DFT results

NiCrO4 (No. 63) by r2SCAN+U and HSE06 => strongest IR peak position 799 cm^-1, highest infrared intensity among the vibrational modes 1538 km/mol, ΣI_IR 3892 km/mol, maximum polar-mode LO frequency ωLO 1024 cm^-1